Calculations on the (112̄0) Si₂CGe surface [No. 186] (5.1 Å thick film) with optB88-vdW yield a D(E) averaged from about 0.2 eV below to about 0.2 eV above E_F of 0.719 states/eV per atom. Calculations on TiNbCN [No. 187] with PBEsol yield a D(E) averaged from about 0.4 eV below to about 0.4 eV above E_F of 0.476 states/eV per atom. Calculations on MoB [I41/amd] with PBEsol yield a D(E) averaged from about 0.4 eV below to about 0.4 eV above E_F of 0.352 states/eV per atom. With rev-vdW-DF2, we obtain for Sb substituting for Se in WMoSeTe3 [P3m1] (1 in 4) a computed widest gap in the density of states around E_F of 0.270 eV and a computed E_gap (HOMO-LUMO) of 0.000 eV. With LDA, we obtain for the (100) Ir₃Ni₂ surface [No. 12] (7.5 Å thick film) a work function of 5.47 eV. With HSE06@PBE, we obtain for an atomically thin sheet of ordered As₂Se₀.₅S₂.₅ an ionisation energy of 6.10 eV. With PBE, we obtain for the (110) MnFeNi₂ surface [No. 47] (6.3 Å thick film) a work function of 4.59 eV. With SevenNet-l3i5 (machine-learned potential), we obtain for W₂MoCrN₄ [No. 8] (remark: without LO-TO splitting) a maximum zone-center phonon frequency (no LO-TO splitting) of 570 cm^-1. Calculations on Ba2ZrPbO6 [Fm-3m] with PBE yield a bulk modulus K of 129 GPa. With PBE, we obtain for the (110) SnS₂ surface [No. 122] (15.2 Å thick film) an average nearest-neighbor distance of 2.392 Å, a distance between the top and bottom atomic planes of the slab of 14.88 Å and a closest atom–atom distance of 2.228 Å. With PBEsol, we obtain for the (0001) Fe₂O₃ surface [No. 167] (8.9 Å thick film) (remark: doubtful: it includes the strain energy of another functional's geometry) a surface energy σ of 1.26 J/m^2. As measured, Fe2O3 (R-3c) has a mean surface energy of 1.357 J/m². Calculations on the neutral Si_Mg defect (site 2 of 2) in ordered Mg₂Ge₀.₅Si₀.₅O₄ [No. 156] (supercell of 28 atoms) with HSE06@PBE yield a computed widest gap in the density of states around E_F of 2.545 eV and a computed E_gap (HOMO-LUMO) of 2.052 eV. With LDA, we obtain for the (0001) beta-MoSi₂ surface [No. 180] (10.9 Å thick film) a work function of 4.50 eV. Measurements on MoSi2 (I4/mmm) find a work function of 4.73 eV. Calculations on an atomically thin sheet of 3R-MoS₂ (3-layer) with PBE+D3(BJ) (remark: doubtful) yield an effective mass of electrons of 0.75 m0. With r2SCAN, we obtain for the (112̄0) Ti₄C₃N surface [No. 166] (6.0 Å thick film) (remark: doubtful: it includes the strain energy of another functional's geometry) a surface energy σ of 3.64 J/m^2. With PBEsol, we obtain for a neutral Au-on-Y antisite in B2 YAu [Pm-3m] (32-atom cell) a mean radial shift ⟨Δr⟩ of the defect's first neighbours (negative if inward) of 0.155 Å and a maximum change in position of a host atom of 0.208 Å. With LDA, we obtain for the Sn_Ga defect in Ti₂Ga [No. 194] (1 in every 12 substituted) (remark: doubtful: it includes the strain energy of another functional's geometry) a substitution energy of 0.34 eV. With r2SCAN, we obtain for a (001) film of HfZrSi2 (about 12 Å thick (on the ordered crystal's own axes), with Sc for the outermost Zr) a D(E) averaged from about 0.2 eV below to about 0.2 eV above E_F of 0.542 states/eV per atom. With PBEsol, we obtain for the Ge_Sb defect in a sheet of ordered BiSbSe₀.₅Te₂.₅ (1 in every 4 substituted) a work function of 5.18 eV. Calculations on B3 AlSb with HSE06@PBE yield a computed bandgap of 1.75 eV. As measured, AlSb (F-43m) has a band gap of 1.6 eV (300 K). With r2SCAN, we obtain for the (010) PdNiSi₂ surface [No. 31] (16.1 Å thick film) a D(E) averaged from about 0.2 eV below to about 0.2 eV above E_F of 0.367 states/eV per atom. Calculations on the Bi_Te defect (site 3 of 3) in ordered Sb₂S₁.₅Te₁.₅ [No. 1] (1 in every 9 substituted) with optB88-vdW yield a computed E_gap (HOMO-LUMO) of 0.000 eV. With LDA, we obtain for a neutral O interstitial in TiVO3 [R3c] (40-atom cell) a maximum change in position of a host atom of 1.081 Å. Calculations on the (100) CaPd₂Ge₂ surface [No. 139] (4.3 Å thick film) with PBEsol yield a work function of 4.09 eV.